{"formula": "freestanding anatase (I41/amd) TiO2 (112) slab with 4 cation layers", "case": "bare", "xc": "r2SCAN+rVV10", "remark": "not checked against measurements", "surface stress along the cell's 5.34 Å edge (positive if tensile) [N/m]": -1.41, "surface stress perpendicular to the cell's 5.34 Å edge (positive if tensile) [N/m]": -0.04, "magnitude of the shear surface stress along the cell's 5.34 Å edge [N/m]": 0.00}